With GGA-PBEsol, we obtain for Ga5AlAs2Sb4 (P3m1) an elastic stiffness constant C$_{44}$ of 28.40 GPa, a Poisson's ratio (Voigt–Reuss–Hill average) of 0.262, an empirically estimated Vickers hardness of 4.779 GPa, an isotropic aggregate V$_P$ of 4.323 km s⁻¹, a shear sound speed (polycrystalline) of 2.456 km s⁻¹ and a θ$_D$^el of 272.0 K.
Calculations on Cd2Mn2SeTe3 (P3m1) with PET-OMat-S (machine-learned potential) (remark: not the ground state) yield an elastic stiffness constant C$_{44}$ of 10.66 GPa, a Poisson's ratio (Voigt–Reuss–Hill average) of 0.347, an isotropic aggregate V$_P$ of 3.277 km s⁻¹, a shear sound speed (polycrystalline) of 1.585 km s⁻¹ and a θ$_D$^el of 166.5 K.
With GGA-PBEsol, we obtain for hcp Cd (P6$_3$/mmc) an elastic stiffness constant C$_{44}$ of 11.84 GPa, a Poisson's ratio (Voigt–Reuss–Hill average) of 0.331, an isotropic aggregate V$_P$ of 3.025 km s⁻¹, a shear sound speed (polycrystalline) of 1.520 km s⁻¹ and a θ$_D$^el of 182.9 K. Measurements on it find a C44 of 18.5 GPa (hexagonal, single crystal, 293 K, isothermal), a Poisson's ratio of 0.3 (isotropic), a longitudinal speed of sound of 2.78 km/s (plate (bulk) velocity), a transverse speed of sound of 1.5 km/s (293 K, isotropic solid) and a Debye temperature of 160 K (representative value).
With PET-OMat-S+D3(BJ) (machine-learned potential), we obtain for CdIn$_2$GeAs$_4$ (I$\bar{4}$2m) an elastic stiffness constant C$_{44}$ of 34.39 GPa, a Poisson's ratio (Voigt–Reuss–Hill average) of 0.302, an isotropic aggregate V$_P$ of 4.015 km s⁻¹, a shear sound speed (polycrystalline) of 2.138 km s⁻¹ and a θ$_D$^el of 237.2 K.
Calculations on SrSnF$_6$ (R$\bar{3}$) with SOGGA11 (remark: doubtful) yield an elastic stiffness constant C$_{44}$ of 5.41 GPa.
With PET-MAD-S 1.6 (machine-learned potential), we obtain for CaRhAl (P$\bar{6}$2m) an elastic stiffness constant C$_{44}$ of 53.58 GPa, a Poisson's ratio (Voigt–Reuss–Hill average) of 0.286, an isotropic aggregate V$_P$ of 5.380 km s⁻¹, a shear sound speed (polycrystalline) of 2.945 km s⁻¹ and a θ$_D$^el of 366.9 K.
Calculations on TaTiVN$_3$ (P3) with PET-OMat-S (machine-learned potential) yield an elastic stiffness constant C$_{44}$ of 142.3 GPa, a Poisson's ratio (Voigt–Reuss–Hill average) of 0.273, an isotropic aggregate V$_P$ of 7.367 km s⁻¹, a shear sound speed (polycrystalline) of 4.118 km s⁻¹ and a θ$_D$^el of 624.2 K.
Calculations on Cd5HgZn2Se8 (P3m1) with PET-OMAD-S (machine-learned potential) yield an elastic stiffness constant C$_{44}$ of 14.25 GPa, a Poisson's ratio (Voigt–Reuss–Hill average) of 0.360, an isotropic aggregate V$_P$ of 3.556 km s⁻¹, a shear sound speed (polycrystalline) of 1.661 km s⁻¹ and a θ$_D$^el of 186.2 K.
Calculations on CdFe2SiP (I4mm) with GGA-PBEsol yield an elastic stiffness constant C$_{44}$ of 28.35 GPa and a Poisson's ratio (Voigt–Reuss–Hill average) of 0.386.
With Stillinger-Weber (force field), we obtain for Hg$_2$Zn$_4$SeTe$_5$ (P3m1) an elastic stiffness constant C$_{44}$ of 17.15 GPa, a Poisson's ratio (Voigt–Reuss–Hill average) of 0.333, an isotropic aggregate V$_P$ of 3.394 km s⁻¹, a shear sound speed (polycrystalline) of 1.700 km s⁻¹ and a θ$_D$^el of 184.5 K.
Calculations on HfZrTiN$_3$ (P3m1) with PET-OMat-S (machine-learned potential) yield an elastic stiffness constant C$_{44}$ of 168.3 GPa, a Poisson's ratio (Voigt–Reuss–Hill average) of 0.254, an isotropic aggregate V$_P$ of 6.986 km s⁻¹, a shear sound speed (polycrystalline) of 4.013 km s⁻¹ and a θ$_D$^el of 593.5 K.
With GGA-PBEsol, we obtain for YSc$_2$AlN$_4$ (R$\bar{3}$m) an elastic stiffness constant C$_{44}$ of 135.3 GPa, a Poisson's ratio (Voigt–Reuss–Hill average) of 0.233, an isotropic aggregate V$_P$ of 8.885 km s⁻¹, a shear sound speed (polycrystalline) of 5.246 km s⁻¹ and a θ$_D$^el of 773.1 K.
Calculations on TiPt2O6 (P-31m) with PET-OMat-S (machine-learned potential) yield an elastic stiffness constant C$_{44}$ of 137.9 GPa, a Poisson's ratio (Voigt–Reuss–Hill average) of 0.288, an isotropic aggregate V$_P$ of 6.053 km s⁻¹, a shear sound speed (polycrystalline) of 3.303 km s⁻¹ and a θ$_D$^el of 495.2 K.
With SevenNet-0 (machine-learned potential), we obtain for Sr$_3$VPO$_8$ (R3m) an elastic stiffness constant C$_{44}$ of 23.97 GPa, a Poisson's ratio (Voigt–Reuss–Hill average) of 0.335, an isotropic aggregate V$_P$ of 5.171 km s⁻¹, a shear sound speed (polycrystalline) of 2.578 km s⁻¹ and a θ$_D$^el of 357.4 K.
With GGA-PBEsol, we obtain for AgIn$_2$PS$_2$ (I$\bar{4}$m2) an elastic stiffness constant C$_{44}$ of 25.20 GPa, a Poisson's ratio (Voigt–Reuss–Hill average) of 0.358, an isotropic aggregate V$_P$ of 4.292 km s⁻¹, a shear sound speed (polycrystalline) of 2.020 km s⁻¹ and a θ$_D$^el of 233.4 K.
Calculations on Mo$_2$Ti$_3$Mn (R$\bar{3}$m) with SevenNet-l3i5 (machine-learned potential) yield an elastic stiffness constant C$_{44}$ of 30.80 GPa, a Poisson's ratio (Voigt–Reuss–Hill average) of 0.405, an isotropic aggregate V$_P$ of 5.189 km s⁻¹, a shear sound speed (polycrystalline) of 2.075 km s⁻¹ and a θ$_D$^el of 281.2 K.
Calculations on Cd$_2$GeSiSb$_4$ (I$\bar{4}$) with GGA-PBEsol yield an elastic stiffness constant C$_{44}$ of 30.38 GPa, a Poisson's ratio (Voigt–Reuss–Hill average) of 0.299, an isotropic aggregate V$_P$ of 3.780 km s⁻¹, a shear sound speed (polycrystalline) of 2.025 km s⁻¹ and a θ$_D$^el of 215.8 K.
With HSE, we obtain for PtRhSi (F$\bar{4}$3m) an elastic stiffness constant C$_{44}$ of 53.93 GPa, a Poisson's ratio (Voigt–Reuss–Hill average) of 0.339, an isotropic aggregate V$_P$ of 5.343 km s⁻¹, a shear sound speed (polycrystalline) of 2.636 km s⁻¹ and a θ$_D$^el of 360.3 K.
With PET-OMAD-S (machine-learned potential), we obtain for Al$_4$GaNAs$_4$ (I$\bar{4}$) an elastic stiffness constant C$_{44}$ of 60.46 GPa, a Poisson's ratio (Voigt–Reuss–Hill average) of 0.269, an empirically estimated Vickers hardness of 6.909 GPa, an isotropic aggregate V$_P$ of 5.885 km s⁻¹, a shear sound speed (polycrystalline) of 3.309 km s⁻¹ and a θ$_D$^el of 407.1 K.
With PET-OMAD-S (machine-learned potential), we obtain for K4SSe (R-3m) an elastic stiffness constant C$_{44}$ of 10.54 GPa, a Poisson's ratio (Voigt–Reuss–Hill average) of 0.272, an isotropic aggregate V$_P$ of 3.807 km s⁻¹, a shear sound speed (polycrystalline) of 2.130 km s⁻¹ and a θ$_D$^el of 216.2 K.
Calculations on B2 FeSi (at 9 GPa) with GGA-PBEsol yield an elastic stiffness constant C$_{44}$ of 132.5 GPa, a Poisson's ratio (Voigt–Reuss–Hill average) of 0.292, an isotropic aggregate V$_P$ of 8.377 km s⁻¹, a shear sound speed (polycrystalline) of 4.538 km s⁻¹ and a θ$_D$^el of 702.6 K. When FeSi (ε, P213) at ambient pressure is measured, the Debye temperature is 494 K (powder, 300 to 850 K, from temperature dependence of Mössbauer absorption area, Mössbauer f-factor).
With PET-OMat-S (machine-learned potential), we obtain for CdCN$_2$ (I$\bar{4}$m2) an elastic stiffness constant C$_{44}$ of 7.43 GPa, a Poisson's ratio (Voigt–Reuss–Hill average) of 0.427, an isotropic aggregate V$_P$ of 4.326 km s⁻¹, a shear sound speed (polycrystalline) of 1.542 km s⁻¹ and a θ$_D$^el of 201.4 K.
Calculations on Cd$_5$ZnSe$_4$Te$_2$ (P3m1) with GGA-PBEsol yield an elastic stiffness constant C$_{44}$ of 12.72 GPa, a Poisson's ratio (Voigt–Reuss–Hill average) of 0.362, an isotropic aggregate V$_P$ of 3.442 km s⁻¹, a shear sound speed (polycrystalline) of 1.600 km s⁻¹ and a θ$_D$^el of 174.5 K.
Calculations on CaPdIn$_5$ (P4/mmm) with PET-OMat-S (machine-learned potential) yield an elastic stiffness constant C$_{44}$ of 22.24 GPa, a Poisson's ratio (Voigt–Reuss–Hill average) of 0.291, an isotropic aggregate V$_P$ of 3.334 km s⁻¹, a shear sound speed (polycrystalline) of 1.809 km s⁻¹ and a θ$_D$^el of 206.4 K.
Calculations on YIr$_2$B$_2$C (I4/mmm) with PET-OMat-S (machine-learned potential) yield an elastic stiffness constant C$_{44}$ of 28.09 GPa, a Poisson's ratio (Voigt–Reuss–Hill average) of 0.377, an isotropic aggregate V$_P$ of 5.240 km s⁻¹, a shear sound speed (polycrystalline) of 2.332 km s⁻¹ and a θ$_D$^el of 336.2 K.
Calculations on TiCuZnAl (F$\bar{4}$3m) with GGA-PBEsol yield an elastic stiffness constant C$_{44}$ of 87.92 GPa, a free-carrier plasma energy averaged over all directions of 3.852 eV, a product of resistivity and electron mean free path, averaged over directions of 14.96 10⁻¹⁶ Ω m², a Poisson's ratio (Voigt–Reuss–Hill average) of 0.330, an isotropic aggregate V$_P$ of 5.699 km s⁻¹ and a shear sound speed (polycrystalline) of 2.874 km s⁻¹.
With GGA-PBEsol, we obtain for IrPTe (P213) an elastic stiffness constant C$_{44}$ of 88.97 GPa, a Poisson's ratio (Voigt–Reuss–Hill average) of 0.245, an isotropic aggregate V$_P$ of 5.457 km s⁻¹, a shear sound speed (polycrystalline) of 3.171 km s⁻¹ and a θ$_D$^el of 398.1 K.
Calculations on CaCdMgSi2 (I-4m2) with PET-MAD-S 1.6 (machine-learned potential) yield an elastic stiffness constant C$_{44}$ of 31.63 GPa and a Poisson's ratio (Voigt–Reuss–Hill average) of 0.257.
Calculations on LuInS$_2$ (R3m) with PET-OMAD-S (machine-learned potential) yield an elastic stiffness constant C$_{44}$ of 24.87 GPa, a Poisson's ratio (Voigt–Reuss–Hill average) of 0.289, an isotropic aggregate V$_P$ of 3.547 km s⁻¹, a shear sound speed (polycrystalline) of 1.933 km s⁻¹ and a θ$_D$^el of 225.3 K.
Calculations on NaLaHfSnO$_6$ (R3) with r²SCAN yield an elastic stiffness constant C$_{44}$ of 33.98 GPa, a Γ-point frequency of the computational cell's topmost phonon branch of 792.5 cm-1, a Poisson's ratio (Voigt–Reuss–Hill average) of 0.346, an isotropic aggregate V$_P$ of 5.735 km s⁻¹, a shear sound speed (polycrystalline) of 2.781 km s⁻¹ and a θ$_D$^el of 395.2 K.
Calculations on Na3LuCl6 (R3) with PET-MAD-S 1.6+D3(BJ) (machine-learned potential) yield an elastic stiffness constant C$_{44}$ of 12.71 GPa, a Poisson's ratio (Voigt–Reuss–Hill average) of 0.313, an isotropic aggregate V$_P$ of 3.464 km s⁻¹, a shear sound speed (polycrystalline) of 1.806 km s⁻¹ and a θ$_D$^el of 206.4 K.
Calculations on Ge$_3$C (R3m) with PET-OMat-S (machine-learned potential) yield an elastic stiffness constant C$_{44}$ of 50.53 GPa, a Poisson's ratio (Voigt–Reuss–Hill average) of 0.259, an empirically estimated Vickers hardness of 7.076 GPa, an isotropic aggregate V$_P$ of 5.159 km s⁻¹, a shear sound speed (polycrystalline) of 2.942 km s⁻¹ and a θ$_D$^el of 374.0 K.